Task: estimate the r2SCAN+rVV10 result for the (112) surface of MgMnSe2 [P-4m2] (ending in MgMnSe2 over MgMnSe2, from the bulk band edges).
Answer: ionization energy 6.2 eV

Task: estimate the r²SCAN result for Ag$_{2}$CuN$_{4}$O$_{12}$ [P$\bar{1}$, No. 2].
Answer: calculated least direct gap 1.52 eV

Q: What does HSE give for ErSeO$_{3}$Cl(101) [Pnma, No. 62] (top layer O (out of SeO), then Se (out of SeO) and Cl, from the bulk band edges) (remark: 4f levels left out)?
A: The electron affinity is 2.6 eV.

Q: What does r2SCAN with HSE06 band edges give for the point defect Cr$_{Ge}$ in diamond-cubic Ge [Fd$\bar{3}$m, No. 227] (under the most favorable growth conditions for the defect) (remark: further charges may be stable)?
A: The formation energy with Fermi level in mid gap is 1.77 eV.